Computed values

Q: What does DFT (r2SCAN) give for a neutral aluminum vacancy (VAl) (site 2 of 3) in AlGaAs2 [P3m1] (supercell of 48 atoms)?
A: The mean outward displacement of first-shell atoms from the defect site is -0.042 Å and the maximum host-atom displacement is 0.064 Å.

Task: estimate the optB88-vdW result for Sr substituting for La in LaIr2Al3 [P6/mmm] (1 in 6).
Answer: N(E) within ~0.4 eV of E_F 0.578 states/eV per atom

Q: What does DFT-PBEsol give for Rb3Te2Se [P3] (remark: doubtful: the gap is so narrow that the bands may be crossed or inverted)?
A: The calculated band-gap energy is 0.05 eV.

Q: What does DFT (r2SCAN) give for InAlAsSb [R3m]?
A: The a-axis length is 4.334 Å and the unit-cell edge length c is 42.64 Å.